CuC2N3 [Cmcm] / r2SCAN+rVV10 / strength per volume of all the infrared lines between 1800 and 2500 cm⁻¹: 48.53 km/mol per Å³